r2SCAN ΔSCF on r2SCAN+rVV10 geometries predicts that a surface Zn atom (bonded to 3 O, and to Cl of the adsorbate; 1.3 Å below the adsorbate-free surface's top heavy atom) beside reacted SiH2Cl2 (split into ClH2Si (on O) and Cl (on Zn)) on hydroxylated w-ZnO(0001) with a bridging OH coverage of 5.6 nm⁻² (coverage 0.92 per nm²) (remark: its lab check passed, but had no case like this; the slab has an unscreened polarization field; the slab's own field lowers the top's lines by roughly 0.2 eV against the substrate's; other products may be lower) has a Zn 2p3/2 chemical shift referenced to the substrate's own Zn 2p3/2 line of 0.33 eV and a ΔBE_initial(Zn 2p3/2) vs. substrate peak of 0.24 eV.